Task: estimate the transition-state theory on ωB97M-V//r2SCAN+rVV10 result for the reaction O-H* + AlMe2(OiPr) → O-AlMe(OiPr)* + CH4 (first ligand exchange) on OH-terminated α-Al$_2$O$_3$(0001) with a bridging-OH coverage of 15.3 per nm² (A = 1.37 nm² per surface cell) (remark: r2SCAN+rVV10 missed its lab check on barriers).
Answer: log10 of the rate constant of crossing the barrier in s⁻¹ (from the adsorbed state, 100 °C) 1.3, log10 of the rate constant of crossing the barrier in s⁻¹ (from the adsorbed state, 200 °C) 3.6, log10 of the rate constant of crossing the barrier in s⁻¹ (from the adsorbed state, 300 °C) 5.2 and log10 of the rate constant of crossing the barrier in s⁻¹ (from the adsorbed state, 400 °C) 6.2